p(2×2)-reconstructed Si(100) slab (initially adsorbate-free, tilted dimers) with H added at a surface density of 6.8 nm⁻², recoil ejection of H from the surface, outermost H coordinated to 1 Si of the surface, kicked straight out along the normal, lateral cell area 1.18 nm², 0 K
functional: r²SCAN molecular dynamics
remark: not checked against measurements
outward kinetic energy left to the H once it has escaped (estimated after a recoil of 3.707 eV): 0.09 eV
outward kinetic energy left to the H once it has escaped (estimated after a recoil of 5.21 eV): 1.64 eV

(0001) surface of β-Si₃N₄ bearing 6.0 F and 6.0 NH per nm², recoil ejection of H from the surface, kick 50° from the outward normal at a random open azimuth to the H atom, which has 1 H-N bond to the surface and lies 0.45 Å below the highest atom, 1.50 nm² cell at 0 K
functional: r²SCAN molecular dynamics
remark: not checked against measurements
outward kinetic energy left to the H once it has escaped (estimated after a recoil of 7.674 eV): 0.55 eV
outward kinetic energy left to the H once it has escaped (estimated after a recoil of 7.914 eV): 1.60 eV
outward kinetic energy left to the H once it has escaped (estimated after a recoil of 8.415 eV): 1.59 eV
outward kinetic energy left to the H once it has escaped (estimated after a recoil of 9.515 eV): 1.15 eV
outward kinetic energy left to the H once it has escaped (estimated after a recoil of 11.41 eV): 1.36 eV